First-principles data

1. non-crystalline In-Ga oxide of metal composition In:Ga = 3:1, O atom (bonded to 3 In and 1 Ga; 3.90 Å from the defect) at interstitial H (charge -1; as H on metal; nearest metals Ga at 1.5 Å, Ga at 3.0 Å, In at 3.0 Å, Ga at 3.1 Å and Ga at 3.2 Å): r2SCAN meta-GGA (remark: such values missed their lab check; a learned potential made the glass; usually not the lowest form at this charge) NQCC C_Q for ¹⁷O 1.78 MHz, EFG tensor asymmetry 0.89
2. non-crystalline In-Zn oxide of metal composition In:Zn = 1:3, O atom (bonded to 1 In and 3 Zn; 3.50 Å from the defect) at an O vacancy (charge 0; the missing O was bonded to 1 In and 3 Zn; nearest metals Zn at 1.7 Å, In at 1.9 Å, Zn at 2.1 Å, Zn at 2.4 Å and Zn at 3.2 Å): LAK on r2SCAN geometries (remark: such values missed their lab check; a learned potential made the glass; it may ionize in a larger cell) NQCC C_Q for ¹⁷O 3.27 MHz
3. amorphous In-Ga-Zn-O (In:Ga:Zn = 2:1:1), O atom (bonded to 1 In and 2 Ga at 1.86 to 2.19 Å) (the lower in coupling of 2 such), melt-quench model no. 6, without defects: LAK on r2SCAN geometries (remark: such values missed their lab check; a learned potential made the glass) NQCC C_Q for ¹⁷O 3.59 MHz
4. amorphous In-Ga-Zn-O (In:Ga:Zn = 4:1:1), O atom (bonded to 4 In and 1 Zn at 2.02 to 2.46 Å), melt-quench model no. 3, without defects: LAK on r2SCAN geometries (remark: such values missed their lab check; a learned potential made the glass; the sign means little, as η is near 1) NQCC C_Q for ¹⁷O 0.79 MHz